Compound, Symmetry, Case, Method, Result
MgVI₄, -, "neutral antisite iodine on the vanadium sublattice in a sheet, 36-atom supercell, referenced to the pure elements", SevenNet-l3i5 (machine-learned potential), formation energy E_f 1.41 eV
SrRu2SiP, I4mm, -, r²SCAN, unit-cell parameter a 4.141 Å; lattice parameter c 10.51 Å